DFT results

* amorphous InGaZnO4 of low density (5.53 g/cm³), H atom (of a hydroxyl; nearest O at 0.993 and 1.74 Å; its O has Zn at 2.09 Å (which has 4 O), Ga at 2.11 Å (5 O), In at 2.15 Å (5 O)) at interstitial H (charge +1; as a hydroxyl; nearest metals Zn at 2.5 Å, In at 2.6 Å, Zn at 2.6 Å, Ga at 2.7 Å and Zn at 2.9 Å): r2SCAN meta-GGA (remark: such values missed their lab check, which had only other elements; a learned potential made the glass; the structure isn't a minimum in HSE06; includes a lasting rearrangement of the glass) ²H quadrupolar coupling constant (C_Q) 0.215 MHz, asymmetry ηQ of the quadrupole coupling tensor 0.07